First-principles data

| crystal | space group | method | result |
|---|---|---|---|
| monoclinic RhPtSb4 | P2_1/c | r2SCAN meta-GGA | mean Bader basin volume (Rh) 19.6 Å³; mean Bader basin volume (Pt) 22.9 Å³; mean Bader basin volume (Sb) 23.2 Å³ |
| orthorhombic Pt3Cu3Zn2 | Pmmm | r2SCAN meta-GGA | mean Bader basin volume (Pt) 17.8 Å³; mean Bader basin volume (Cu) 11.1 Å³; mean Bader basin volume (Zn) 10.3 Å³ |
| trigonal Ba3Sr2Ca2In4 | P-3m1 | r2SCAN meta-GGA | mean Bader basin volume (Ba) 34.3 Å³; mean Bader basin volume (Sr) 27.4 Å³; mean Bader basin volume (Ca) 18.7 Å³; mean Bader basin volume (In) 62.2 Å³ |
| cubic HfCo4Zn | F-43m | r2SCAN meta-GGA | mean Bader basin volume (Hf) 13.1 Å³; mean Bader basin volume (Co) 12.7 Å³; mean Bader basin volume (Zn) 13.0 Å³ |
| LaZnPO | P4/nmm | r2SCAN meta-GGA | mean Bader basin volume (La) 19.6 Å³; mean Bader basin volume (Zn) 13.4 Å³; mean Bader basin volume (P) 26.4 Å³; mean Bader basin volume (O) 13.1 Å³ |
| RuPt3 | P4/mmm | r2SCAN meta-GGA | mean Bader basin volume (Ru) 12.8 Å³; mean Bader basin volume (Pt) 15.5 Å³ |
| monoclinic PtCuGa | C2/m | r2SCAN meta-GGA | mean Bader basin volume (Pt) 18.7 Å³; mean Bader basin volume (Cu) 11.5 Å³; mean Bader basin volume (Ga) 11.7 Å³ |
| C17H18O5 | C2 | r2SCAN+rVV10 | mean Bader basin volume (C) 8.9 Å³; mean Bader basin volume (H) 6.8 Å³; mean Bader basin volume (O) 14.7 Å³ |
| tetragonal CaYAg | I4mm | r2SCAN meta-GGA | mean Bader basin volume (Ca) 17.8 Å³; mean Bader basin volume (Y) 31.4 Å³; mean Bader basin volume (Ag) 38.3 Å³ |
| orthorhombic Mg5Pd6Si | Cmmm | r2SCAN meta-GGA | mean Bader basin volume (Mg) 5.5 Å³; mean Bader basin volume (Pd) 23.8 Å³; mean Bader basin volume (Si) 13.4 Å³ |
| tetragonal PdPtZn6 | P4/mmm | r2SCAN meta-GGA | mean Bader basin volume (Pd) 17.5 Å³; mean Bader basin volume (Pt) 20.1 Å³; mean Bader basin volume (Zn) 12.3 Å³ |
| tetragonal Zr4NbC5 | I4/mmm | r2SCAN meta-GGA | mean Bader basin volume (Zr) 11.3 Å³; mean Bader basin volume (Nb) 11.6 Å³; mean Bader basin volume (C) 14.0 Å³ |
| cubic La4RhAl12 | Im-3m | r2SCAN meta-GGA | mean Bader basin volume (La) 22.4 Å³; mean Bader basin volume (Rh) 32.5 Å³; mean Bader basin volume (Al) 19.3 Å³ |
| tetragonal PdAuZnAl | P4mm | r2SCAN meta-GGA | mean Bader basin volume (Pd) 19.7 Å³; mean Bader basin volume (Au) 22.0 Å³; mean Bader basin volume (Zn) 11.7 Å³; mean Bader basin volume (Al) 6.3 Å³ |
| orthorhombic Sr2Pb2CuFeO6 | Pnc2 | r2SCAN+U | mean Bader basin volume (Sr) 16.3 Å³; mean Bader basin volume (Pb) 23.5 Å³; mean Bader basin volume (Cu) 16.1 Å³; mean Bader basin volume (Fe) 7.4 Å³; mean Bader basin volume (O) 13.9 Å³ |
| rhombohedral HfTi2Fe9 | R-3m | r2SCAN meta-GGA | mean Bader basin volume (Hf) 14.4 Å³; mean Bader basin volume (Ti) 11.0 Å³; mean Bader basin volume (Fe) 13.8 Å³ |
| Y4Ni11In20 | C2/m | r2SCAN meta-GGA | mean Bader basin volume (Y) 16.3 Å³; mean Bader basin volume (Ni) 15.8 Å³; mean Bader basin volume (In) 21.0 Å³ |
| Au6Zn8Ga | R-3 | r2SCAN meta-GGA | mean Bader basin volume (Au) 22.3 Å³; mean Bader basin volume (Zn) 13.9 Å³; mean Bader basin volume (Ga) 13.9 Å³ |
| tetragonal LiAg2AsS4 | I-42m | r2SCAN meta-GGA | mean Bader basin volume (Li) 4.1 Å³; mean Bader basin volume (Ag) 22.4 Å³; mean Bader basin volume (As) 14.8 Å³; mean Bader basin volume (S) 28.6 Å³ |
| orthorhombic Sr8Mg2In | Imm2 | r2SCAN meta-GGA | mean Bader basin volume (Sr) 30.6 Å³; mean Bader basin volume (Mg) 83.7 Å³; mean Bader basin volume (In) 76.9 Å³ |
| rhombohedral TlCmTe2 | R-3m | r2SCAN+rVV10 | mean Bader basin volume (Tl) 32.2 Å³; mean Bader basin volume (Cm) 22.3 Å³; mean Bader basin volume (Te) 43.1 Å³ |
| orthorhombic Ba5Bi2P | Pnma | r2SCAN+rVV10 | mean Bader basin volume (Ba) 33.4 Å³; mean Bader basin volume (Bi) 58.6 Å³; mean Bader basin volume (P) 43.5 Å³ |
| orthorhombic Sr2GaSbTe5 | Cmc2_1 | r2SCAN+rVV10 | mean Bader basin volume (Sr) 20.7 Å³; mean Bader basin volume (Ga) 17.7 Å³; mean Bader basin volume (Sb) 24.8 Å³; mean Bader basin volume (Te) 42.3 Å³ |
| θ-CuGa2 | P4/mmm | r2SCAN meta-GGA | mean Bader basin volume (Cu) 13.0 Å³; mean Bader basin volume (Ga) 16.3 Å³ |